Computed values

| compound | symmetry | case | method | remark | result |
|---|---|---|---|---|---|
| Cs<sub>2</sub>Se | Fm-3m, No. 225 | - | CAM-B3LYP | - | calculated band gap 5.08 eV |
| ZnAl2GeN4 | I-42m | - | r2SCANh | - | calculated smallest direct gap 4.118 eV |
| Ta2WO8 | Cm | +0.75% biaxial strain in the (001) plane | DFT (r2SCAN) | - | calculated smallest direct gap 2.514 eV |
| InLiPdTi | F-43m, No. 216 | - | hybrid DFT (HSE06) | - | calculated band gap 0.84 eV |
| epsilon-NTi<sub>2</sub> | - | - | DFT (r2SCAN) | - | elastic constant C33 460.9 GPa; elastic constant C44 151.6 GPa; Poisson's ratio (Hill average) 0.264 |
| Al<sub>7</sub>As<sub>6</sub>P | R3m, No. 160 | - | PET-OMat-S (machine-learned potential) | - | shear modulus (Hill average) 40.89 GPa; Young's modulus (Hill average) 102.5 GPa; elastic constant C11 131.1 GPa; elastic constant C12 42.25 GPa; elastic constant C13 34.00 GPa; elastic constant C33 139.8 GPa |
| Ag<sub>2</sub>CdSiTe<sub>4</sub> | I-42m, No. 121 | - | DFT-PBEsol | doubtful: the gap is so narrow that the bands may be inverted | mean electron mass 0.04 m_e |
| AgPdTi<sub>4</sub> | Cmmm, No. 65 | - | OFR2 | - | volume 16.2 Å³/atom |
| Au<sub>5</sub>Mo | Cmmm, No. 65 | - | r2SCAN-L | not the ground state | density of states within about 0.2 eV of the Fermi level 0.538 states/eV per atom; spin polarisation near the Fermi level 5.00 %; largest spin moment on one atom 2.375 μB |
| AlZn<sub>3</sub> | C2/m, No. 12 | -1% biaxial strain parallel to (010) | HISS | - | calculated band gap 0.00 eV |
| AlSeTe | P1, No. 1 | - | AM05 | doubtful: it includes the strain energy of another functional's geometry | energy of formation -0.42 eV/atom |
| AuAsO4 | C2/c | on the lattice of AuPO4 | DFT-PBEsol | - | calculated smallest direct gap 2.113 eV |
| CuGeTi | P4/nmm, No. 129 | - | DFT (r2SCAN) | - | resistivity from phonons at 300 K (in the basal plane) 14.87 μΩ cm; resistivity from phonons at 300 K (along c) 14.40 μΩ cm; electron-phonon coupling constant λ 0.229; electrons' mean free path at 300 K 9.522 nm |
| Ni4SiAs3 | P-6m2 | - | PET-OMat-S (machine-learned potential) | without LO-TO splitting | top optical phonon 306 cm-1 |
| Pb2CdS2Te | Cm | - | DFT (r2SCAN) | - | highest zone-centre vibration of the computed cell 228.2 cm⁻¹ |
| Ge<sub>5</sub>Sn | P2<sub>1</sub>, No. 4 | - | DFT-PBEsol | - | density 6.112 g/cm³; mean distance to the nearest neighbour 2.520 Å; lattice constant a 6.037 Å; lattice constant b 7.104 Å; lattice constant c 6.105 Å; β of the conventional cell 90.43 ° |
| F<sub>4</sub>KY | P4/mmm, No. 123 | - | PET-MAD-S 1.6 (machine-learned potential) | - | shear modulus (Hill average) 37.12 GPa; Young's modulus (Hill average) 94.78 GPa; elastic constant C11 143.2 GPa; elastic constant C12 58.53 GPa; elastic constant C13 32.99 GPa; elastic constant C33 112.0 GPa |
| LiNbO<sub>6</sub>Sc<sub>2</sub> | R3, No. 146 | +3% biaxial strain parallel to (0001) | PBEsol0+SOC | - | calculated smallest direct gap 6.119 eV; energy relative to the unstrained cell 20.68 meV/atom; mean in-plane stress, positive in tension 9.493 GPa |
| As<sub>3</sub>B<sub>4</sub>GaSb<sub>2</sub> | R3m, No. 160 | - | LAK | doubtful: it includes the strain energy of another functional's geometry | energy of formation 0.20 eV/atom |
| Si3Ge7 | R3m | - | PET-OMat-S (machine-learned potential) | without LO-TO splitting | top optical phonon 456 cm-1 |
| Hf<sub>3</sub>InN | Pm-3m, No. 221 | at the lattice parameters of Ti<sub>3</sub>InN | DFT (r2SCAN) | - | mean distance to the nearest neighbour 2.267 Å; mean distance from the Hf site to its 2 nearest neighbours 2.094 Å |
| HfMoPt<sub>4</sub> | Pmmm, No. 47 | - | DFT (r2SCAN) | - | volume 15.9 Å³/atom |
| TeS2 | C2 | - | r2SCAN+D3(BJ) | doubtful: it relaxed to a cell whose proportions differ from the given one's by over 8% | volume 27.2 Å³/atom |
| PdRh2Zn | I-4m2 | - | hybrid DFT (HSE06) | - | density of states within about 0.2 eV of the Fermi level 0.446 states/eV per atom; mean Fermi velocity 3.412 10⁵ m/s |
| CuGaSe<sub>4</sub>Sn | I-4, No. 82 | - | DFT (r2SCAN) | without LO-TO splitting | top optical phonon 241 cm-1 |
| MnOsSi<sub>4</sub> | P4/mmm, No. 123 | - | hybrid DFT (HSE06) | - | calculated band gap 0.00 eV |
| ZrCuIn | P63/mmc | on the lattice of ZrAuIn | DFT (LDA) | - | density of states within about 0.2 eV of the Fermi level 0.360 states/eV per atom |
| Al<sub>3</sub>Co<sub>3</sub>Ta<sub>2</sub> | C222, No. 21 | - | PET-OMat-S (machine-learned potential) | doubtful: the cell and its end members may not have kept one structure | energy of mixing from TaAl3 and TaCo3 in the I4/mmm structure 72.92 meV/atom |
| AgAu<sub>4</sub>Mg<sub>2</sub> | I4/mmm, No. 139 | - | DFT-PBEsol | without LO-TO splitting | top optical phonon 261 cm-1 |
| Pt<sub>2</sub>S<sub>2</sub>SeTe | Pm, No. 6 | shear strain of +1.5% between the [010] and [100] directions | rVV10 | without LO-TO splitting | top optical phonon 278 cm-1 |
| Ir<sub>5</sub>Re | Cmmm, No. 65 | - | PET-OMAD-S (machine-learned potential) | - | energy of formation -0.10 eV/atom |
| GaInPd<sub>2</sub>Sn<sub>2</sub> | P-4m2, No. 115 | - | PET-OMat-S (machine-learned potential) | - | highest zone-centre vibration of the computed cell 176.3 cm⁻¹; energy of mixing from PdInSn and PdGaSn in the F-43m structure 3.926 meV/atom |